r²SCAN gives a neutral vacant Cs site (VCs) in cesium copper sulfide CsCuS in Cmcm, No. 63 (supercell size: 36 atoms) a mean radial displacement of the defect's first coordination shell (positive outward) of 0.081 Å and a largest host-atom relaxation distance of 0.155 Å.